At the r2SCAN+U level, SrCa₃Mn₈O₁₆ (P2₁/m, #11) shows a mass density of 4.78 g/cc and a ΔE vs. competing phases of 6 meV/atom.

According to r2SCAN, Ba2Lu2Se5 (Cmc21) has a mass density of 6.26 g/cc, a ΔE vs. competing phases of 60 meV/atom and an energy of cohesion of 5.03 eV per atom.

According to r2SCAN, Al4CO4 (Cc) has a mass density of 2.87 g/cc, a ΔE vs. competing phases of 20 meV/atom and an energy of cohesion of 6.20 eV per atom.

At the r2SCAN level, Cs₃KLi₂(PO₄)₂ (P1, #1) shows a mass density of 4.17 g/cc, a ΔE vs. competing phases of 32 meV/atom and an energy of cohesion of 4.64 eV per atom.